Simulation summary

| Compound | Symmetry | System | Method | Remark | Hole mass (harmonic mean over directions) [m_e] |
|---|---|---|---|---|---|
| Mg3Zn3S5Se | P3m1 | -2.25% uniaxial strain along [11-20] | DFT (LDA) | - | 0.410 |
| YScInN₃ | #156 | - | DFT-r2SCAN | doubtful | 0.437 |
| Mg4Zn4S5Se3 | R3m | - | DFT-PBE | - | 0.435 |
| HgZn₅S₄Se₂ | #8 | (001) biaxial strain, ε = +1% | PBE+D3 | - | 0.396 |